{"compound": "Co(0001) with 1.2 I per nm² on its terrace", "system": "etch step *Co + *I → CoI(g) (the Co is an adatom, and takes I from the terrace), 0.84 nm² cell", "method": "RPBE//r2SCAN+rVV10", "remark": "not checked against measurements; the open-shell product is less sure", "reaction energy to the separated products [eV]": 3.02, "desorption energy of the volatile product [eV]": 2.95}